{"formula": "Mo at the Σ5 symmetric tilt grain boundary on the (310) plane with [001] tilt axis in fcc Rh", "case": "solute swapped for a Rh atom 2.9 Å from the plane of the boundary, one per 0.91 nm² of boundary area", "xc": "r2SCAN", "remark": "this method missed its lab check", "E_seg relative to a substitutional site in bulk Rh (negative if bound) [eV]": 0.05}